Within r²SCAN ΔSCF on HSE06 geometries, a Si atom (bonded to 3 O at 1.63 to 1.65 Å and 1 Si at 2.40 Å; 1.5 Å from the defect's centre; 1.3 Å into the amorphous SiO2 from the interface) at an O vacancy (charge 0; 2.7 Å into the amorphous SiO2 from the interface) in a stack of SiO2 on (001) silicon (model 3) (remark: atoms' shifts narrowly missed their lab check; one small model of the interface; the frozen core made Si's shifts 12% too large in test molecules) is found to have a Si 2p core-level shift relative to the same atom in the defect-free structure of -0.69 eV.